- MnO (R-3m), -1% biaxial strain in the (0001) plane: r2SCAN net magnetization 0.00 Bohr magnetons per atom
- Cl3FeK (Pnma, No. 62), biaxial ε∥ = +1.5%, (010) plane: LDA net magnetization 0.80 Bohr magnetons per atom
- BaCaO6V2 (P4/mmm, No. 123), at the lattice parameters of SrCaV2O6: PBE (remark: doubtful) net magnetization 0.07 Bohr magnetons per atom
- CoO6Sr2W (Fm-3m, No. 225): PBEsol net magnetization 0.30 Bohr magnetons per atom
- BaCo4O8Sr (Imm2, No. 44): PBE+U net magnetization 0.00 Bohr magnetons per atom
- AlMo4S8 (F-43m, No. 216): BLYP net magnetization 0.03 Bohr magnetons per atom
- CoNiCu2 (P4mm): PBE net magnetization 0.52 Bohr magnetons per atom
- BaBVO5 (P3221): r2SCAN net magnetization 0.00 Bohr magnetons per atom